With PET-OMat-S (machine-learned potential), we obtain for monoclinic IrPt3Si4 (Pm) a bulk modulus of 188 GPa. With GGA-PBEsol, we obtain for hexagonal HfTiGe (P-62m) a bulk modulus of 147 GPa. Calculations on Ta5Nb3Co (Imm2) with PET-OMat-S (machine-learned potential) yield a bulk modulus of 186 GPa. Calculations on LaPdCuGa (R3m) with PET-OMat-S (machine-learned potential) yield a bulk modulus of 73 GPa. Calculations on orthorhombic MnRh6In5 (Cmmm) with PET-OMat-S (machine-learned potential) yield a bulk modulus of 149 GPa. Calculations on tetragonal FePt4 (I4/m) with GGA-PBEsol yield a bulk modulus of 260 GPa. With GGA-PBEsol, we obtain for V2Fe3Al (P4/mmm) a bulk modulus of 229 GPa. With LDA, we obtain for Ti2NiPtGe2 (P-4m2) a bulk modulus of 174 GPa. With PET-MAD-S 1.6 (machine-learned potential), we obtain for tetragonal Nb3Ru4Cu (I4/mmm) a bulk modulus of 198 GPa. With rigid-ion Morse (force field), we obtain for orthorhombic BaMg2Ti2O7 (Cmm2) a bulk modulus of 126 GPa. With MEAM (force field), we obtain for Mn4FeNi5 (P2/m) a bulk modulus of 161 GPa. With MACE-MPA-0 (machine-learned potential), we obtain for orthorhombic La2CuPd5Ni4 (Cmmm) a bulk modulus of 118 GPa. With PET-MAD-S 1.6 (machine-learned potential), we obtain for monoclinic BaMo2WSe3 (P2_1/m) a bulk modulus of 51 GPa. With rVV10, we obtain for monoclinic ordered MoS0.5Te1.25Se0.25 (Pm) a bulk modulus of 43 GPa. With GGA-PBEsol, we obtain for CaBi2O4 (C2/m) a bulk modulus of 54 GPa. Calculations on trigonal CoCuAl (P3m1) with PET-OMat-S (machine-learned potential) yield a bulk modulus of 132 GPa. With SevenNet-l3i5 (machine-learned potential), we obtain for Ti3Zn2Ga (P4/mmm) a bulk modulus of 125 GPa. With PET-MAD-S 1.6 (machine-learned potential), we obtain for Rb4HfTe4 (I-42m) a bulk modulus of 14 GPa. With PET-OMat-S (machine-learned potential), we obtain for monoclinic Y6P2As3Sb (C2/m) a bulk modulus of 72 GPa. Calculations on ZrCuGa (F-43m) with PET-OMAD-S (machine-learned potential) yield a bulk modulus of 115 GPa. With PET-OMAD-S (machine-learned potential), we obtain for monoclinic RuRh2Pt6 (C2/m) a bulk modulus of 270 GPa. With PET-MAD-S 1.6 (machine-learned potential), we obtain for monoclinic Pd7Sn7Pb (Pm) a bulk modulus of 85 GPa. With PET-OMat-S (machine-learned potential), we obtain for monoclinic Sn2Si3Ge2C (Pm) a bulk modulus of 69 GPa. With GGA-PBEsol, we obtain for tetragonal ordered NaBr0.2I0.8 (I4/mmm) a bulk modulus of 18 GPa.